Q: What does ωB97X-D3(BJ) give for the gas-phase ligand-exchange reaction HfCl4 + SiH(CH3)3 → HfHCl3 + SiCl(CH3)3?
A: The activation entropy at 298 K and 1 bar (from separated reactants, singlet path) is -163.6 J/(mol K) and the zero-point contribution to the activation enthalpy (from separated reactants, singlet path) is 3.9 kJ/mol.

Q: What does ωB97X-D3(BJ) give for the gas-phase ligand-exchange reaction GeCl4 + Al(CH3)3 → GeCl3CH3 + Al(CH3)2Cl?
A: The activation entropy at 298 K and 1 bar (from separated reactants, singlet path) is -180.7 J/(mol K) and the zero-point contribution to the activation enthalpy (from separated reactants, singlet path) is 8.5 kJ/mol.